Q: What does r2SCAN+U give for MnCr$_2$O$_8$ [Pnnm]?
A: The maximum local magnetic moment is 2.55 Bohr magnetons, the saturation magnetization is 0.00 T and the energy of the lowest non-ferromagnetic order relative to the ferromagnetic state is -10 meV per magnetic atom.